Within HSE, Ga6AlInAs7Sb [Cm, no. 8] (-0.5% uniaxial strain along [001]) is found to have a calculated lowest direct band-gap energy E_dir of 1.079 eV.
Cu2MgCl4 [Aem2, no. 39] (at 2 GPa) was studied in TASK, where its calculated lowest direct band-gap energy E_dir equals 2.864 eV.
Within evGW0@r2SCAN, ScGaN2 [R-3m, no. 166] (on the lattice of InGaN2) is found to have a calculated lowest direct band-gap energy E_dir of 3.737 eV.
Within HSE06+D3, In5Ga3Te4Se4 [P3m1, no. 156] (-0.5% biaxial strain in the (0001) plane) is found to have a calculated lowest direct band-gap energy E_dir of 0.826 eV, an E_strain of 0.420 meV/atom and an average of the two in-plane principal stresses (tension taken as positive) of -0.510 GPa.
Within GW (G0W0 from r2SCAN), C8H7NO2 [P21] (at 1 GPa) is found to have a calculated lowest direct band-gap energy E_dir of 4.596 eV.
BaBe2CdB2O6F2 [P-3] (on the lattice of BaBe2ZnB2O6F2) was studied in DD-r2SCANH, where its calculated lowest direct band-gap energy E_dir equals 8.765 eV.
Within HSE, PbSnS2 [Amm2] (-1% biaxial strain in the (001) plane) (remark: doubtful: the k-points may have missed a band edge, or a crossing of bands) is found to have a calculated lowest direct band-gap energy E_dir of 1.516 eV.
Zr2PtS4Se2 [Cm] was studied in vdW-DF2, where its calculated lowest direct band-gap energy E_dir equals 0.989 eV.
Within HSE, LiSb3O4F2 [Amm2, no. 38] is found to have a calculated lowest direct band-gap energy E_dir of 3.723 eV.
Within HISS, C13H10N4O5 [C2, no. 5] is found to have a calculated lowest direct band-gap energy E_dir of 3.431 eV.
Within sX-LDA, C3I6 [P-1, no. 2] (on the lattice of C3Br6) is found to have a calculated lowest direct band-gap energy E_dir of 0.889 eV.
K2HfHF5 [Amm2, no. 38] (at 16 GPa) was studied in B3PW91, where its calculated lowest direct band-gap energy E_dir equals 7.668 eV and its optical transition energy (median) equals 15.26 eV.